Computed values

| Formula | Space group | Functional | Remark | net magnetic moment μ [Bohr magnetons per atom] |
|---|---|---|---|---|
| strontium nickel oxide (SrNiO2) | Cmcm | r2SCAN+U | - | 0.00 |
| WC-type OsB | - | DFT-r2SCAN | - | 0.00 |
| La2NBr2F | Ibam | DFT-r2SCAN | - | 0.00 |
| TiTaH3 | Pmm2 | DFT-r2SCAN | - | 0.00 |
| lanthanum aluminum germanide (LaAlGe) | I41md | DFT-r2SCAN | - | 0.00 |
| La2RhO2 | I4/mmm | DFT-r2SCAN | the magnetic order is undecided | 0.02 |
| RbSbF4 | P21/m | DFT-HSE06 | - | 0.00 |
| CaC2 | Immm | r2SCAN+rVV10 | - | 0.00 |
| SrZnPF | P4/nmm | DFT-HSE06 | - | 0.00 |
| Ba(SCN)2 | C2/c | DFT-r2SCAN | - | 0.00 |
| lithium cadmium boride (Li2CdB2) | P-6m2 | DFT-r2SCAN | - | 0.00 |
| NOCl | Pnma | r2SCAN+D4 | - | 0.00 |